Calculated properties

LAK on r2SCAN geometries run on AlN (space group P63mc) doped with 3.0×10²¹ cm⁻³ Sn (6.25% of the Al sublattice), periodic array of neutral dopants, at the undoped r2SCAN lattice, no spin-orbit coupling (remark: not checked against measurements) finished: mean energy of the majority-spin Sn p level in the conduction band (above the valence band edge) = 5.69 eV, bottom of the majority-spin Sn p level in the conduction band (above the valence band edge) = 5.26 eV, top of the majority-spin Sn p level in the conduction band (above the valence band edge) = 6.24 eV, filling of the majority-spin Sn p level in the conduction band = 0.0 %, share on Sn of the majority-spin Sn p level in the conduction band = 36 %